triclinic Nb2Sr6O11 [P1] by r2SCAN meta-GGA (remark: signs depend on the cell's orientation) -> piezoelectric coefficient d21 0.8 pC/N, piezoelectric coefficient d22 -1.6 pC/N, piezoelectric coefficient d23 0.7 pC/N, piezoelectric coefficient d24 0.0 pC/N, piezoelectric coefficient d25 -1.8 pC/N, piezoelectric coefficient d26 -0.6 pC/N
cubic RhTiAs [F-43m] by r2SCAN meta-GGA (remark: signs depend on the cell's orientation) -> piezoelectric coefficient d14 -5.7 pC/N
β-Bi2O3 by r2SCAN meta-GGA (remark: signs depend on the cell's orientation) -> piezoelectric coefficient d14 -15.2 pC/N, piezoelectric coefficient d36 -7.8 pC/N
orthorhombic NH6VP2O6 [Cmc2_1] by r²SCAN+U+rVV10 and HSE06 (remark: signs depend on the cell's orientation) -> piezoelectric coefficient d15 15.0 pC/N, piezoelectric coefficient d24 8.2 pC/N, piezoelectric coefficient d31 -0.2 pC/N, piezoelectric coefficient d32 -1.1 pC/N, piezoelectric coefficient d33 6.8 pC/N
K6CoSe4 [P63mc] by r²SCAN+rVV10 and HSE06 (remark: signs depend on the cell's orientation) -> piezoelectric coefficient d15 3.6 pC/N, piezoelectric coefficient d31 10.2 pC/N, piezoelectric coefficient d33 -26.5 pC/N
hexagonal CdS [P6_3mc] by r²SCAN+rVV10 and r²SCAN (remark: signs depend on the cell's orientation) -> piezoelectric coefficient d15 -15.1 pC/N, piezoelectric coefficient d31 -4.8 pC/N, piezoelectric coefficient d33 9.6 pC/N
tetragonal AgHoTe2 [P-42_1m] by r²SCAN+rVV10 and r²SCAN (remark: signs depend on the cell's orientation) -> piezoelectric coefficient d14 -3.7 pC/N, piezoelectric coefficient d36 -14.5 pC/N
rhombohedral BiAg3S3 [R3c] by r2SCAN meta-GGA (remark: signs depend on the cell's orientation) -> piezoelectric coefficient d15 -24.4 pC/N, piezoelectric coefficient d22 -15.4 pC/N, piezoelectric coefficient d31 10.2 pC/N, piezoelectric coefficient d33 -43.1 pC/N
tetragonal AlNi2Zr2Sb [I-42d] by r2SCAN meta-GGA (remark: signs depend on the cell's orientation) -> piezoelectric coefficient d14 -3.0 pC/N, piezoelectric coefficient d36 -2.7 pC/N
monoclinic AlAgSeS [Cc] by r2SCAN meta-GGA (remark: signs depend on the cell's orientation) -> piezoelectric coefficient d31 -1.6 pC/N, piezoelectric coefficient d32 1.8 pC/N, piezoelectric coefficient d33 0.2 pC/N, piezoelectric coefficient d35 1.6 pC/N
monoclinic V5O12 [C2] by r²SCAN+U and HSE06 (remark: signs depend on the cell's orientation) -> piezoelectric coefficient d14 7.5 pC/N, piezoelectric coefficient d16 -3.0 pC/N, piezoelectric coefficient d21 11.1 pC/N, piezoelectric coefficient d22 -16.8 pC/N, piezoelectric coefficient d23 -2.5 pC/N, piezoelectric coefficient d25 5.6 pC/N
trigonal ordered Ge0.25Si0.75O2 [P3_221] by r2SCAN meta-GGA (remark: signs depend on the cell's orientation) -> piezoelectric coefficient d11 3.1 pC/N, piezoelectric coefficient d14 0.3 pC/N
triclinic AlInCu2SeS3 [P1] by r2SCAN meta-GGA (remark: signs depend on the cell's orientation) -> piezoelectric coefficient d31 0.3 pC/N, piezoelectric coefficient d32 -0.2 pC/N, piezoelectric coefficient d33 0.0 pC/N, piezoelectric coefficient d34 -0.1 pC/N, piezoelectric coefficient d35 -0.2 pC/N, piezoelectric coefficient d36 5.2 pC/N
tetragonal Sn2PdFeTa2 [I-42d] by r2SCAN meta-GGA (remark: signs depend on the cell's orientation) -> piezoelectric coefficient d14 13.7 pC/N, piezoelectric coefficient d36 19.0 pC/N
triclinic GaSeS [P1] by r²SCAN+rVV10 and r²SCAN (remark: signs depend on the cell's orientation) -> piezoelectric coefficient d31 0.5 pC/N, piezoelectric coefficient d32 6.8 pC/N, piezoelectric coefficient d33 3.5 pC/N, piezoelectric coefficient d34 -1.3 pC/N, piezoelectric coefficient d35 6.8 pC/N, piezoelectric coefficient d36 12.1 pC/N
monoclinic ordered Zr0.5Ti0.5S3 [Pm] by r²SCAN+rVV10 and r²SCAN (remark: signs depend on the cell's orientation) -> piezoelectric coefficient d11 0.2 pC/N, piezoelectric coefficient d12 0.0 pC/N, piezoelectric coefficient d13 0.0 pC/N, piezoelectric coefficient d15 -1.0 pC/N, piezoelectric coefficient d24 2.3 pC/N, piezoelectric coefficient d26 0.3 pC/N
Cu2ZnSiTe2Se2 [C2] by r2SCAN meta-GGA (remark: signs depend on the cell's orientation) -> piezoelectric coefficient d14 1.4 pC/N, piezoelectric coefficient d16 -1.0 pC/N, piezoelectric coefficient d21 -0.1 pC/N, piezoelectric coefficient d22 0.2 pC/N, piezoelectric coefficient d23 0.2 pC/N, piezoelectric coefficient d25 1.6 pC/N
trigonal RhSeF [P3m1] by r²SCAN+rVV10 and r²SCAN (remark: signs depend on the cell's orientation) -> piezoelectric coefficient d15 2.6 pC/N, piezoelectric coefficient d22 0.8 pC/N, piezoelectric coefficient d31 -1.9 pC/N, piezoelectric coefficient d33 -6.2 pC/N
orthorhombic Cu2Lu2O5 [Pna2_1] by r²SCAN and HSE06 (remark: signs depend on the cell's orientation) -> piezoelectric coefficient d15 0.0 pC/N, piezoelectric coefficient d24 -0.1 pC/N, piezoelectric coefficient d31 0.6 pC/N, piezoelectric coefficient d32 0.1 pC/N, piezoelectric coefficient d33 0.0 pC/N
6H-ZnS [P63mc] by r2SCAN meta-GGA (remark: signs depend on the cell's orientation) -> piezoelectric coefficient d15 -2.8 pC/N, piezoelectric coefficient d31 -0.9 pC/N, piezoelectric coefficient d33 1.6 pC/N
rhombohedral ZnMgTeSe [R3m] by r²SCAN+rVV10 and r²SCAN (remark: signs depend on the cell's orientation) -> piezoelectric coefficient d15 1.6 pC/N, piezoelectric coefficient d22 1.5 pC/N, piezoelectric coefficient d31 1.4 pC/N, piezoelectric coefficient d33 -3.0 pC/N
half-Heusler BiRhTi by r2SCAN meta-GGA (remark: signs depend on the cell's orientation) -> piezoelectric coefficient d14 -27.5 pC/N
monoclinic In2MgTe2Se2 [C2] by r²SCAN+rVV10 and r²SCAN (remark: signs depend on the cell's orientation) -> piezoelectric coefficient d34 5.5 pC/N, piezoelectric coefficient d36 2.5 pC/N
monoclinic KH2PO3S [Cm] by r2SCAN meta-GGA (remark: signs depend on the cell's orientation) -> piezoelectric coefficient d11 1.7 pC/N, piezoelectric coefficient d12 -7.3 pC/N, piezoelectric coefficient d13 -2.6 pC/N, piezoelectric coefficient d15 1.0 pC/N, piezoelectric coefficient d24 15.9 pC/N, piezoelectric coefficient d26 -13.7 pC/N